According to transition-state theory on r2SCAN+rVV10 (no better than guessing on published processes), the initial uptake of tetraisopropoxohafnium after the inhibitor aniline (100 Pa; a full layer wherever it stays) on bare W(110) surface versus an amorphous Si3N4 surface with 4.3 NH2 per nm² and 4.3 NH per nm² (precursor gas at 10 Pa) (remark: this method missed its lab check on sticking probabilities; first steps on ideal surfaces, not a film's selectivity; one patch of a glass that a learned potential made; the slab has a lower form; this approach missed its lab check on selectivity; uptake on W(110) may be too high) has a log10 of the uptake rate on W(110) over that on Si3N4 (150 °C) of 0.0, a log10 of the uptake rate on W(110) over that on Si3N4 (250 °C) of 0.0 and a log10 of the uptake rate on W(110) over that on Si3N4 (350 °C) of 0.5.